Calculated properties

When CsBrF2 (P4/mmm) is calculated with r²SCAN, the dimensionless Fröhlich parameter α (electrons) is 7.25, the Fröhlich coupling constant for holes is 13.21, the mean longitudinal optical phonon energy ħω_LO is 21 meV, the electronic dielectric constant used for the polaron calculation is 2.40 and the static dielectric constant ε_0 in the Fröhlich polaron model is 8.1.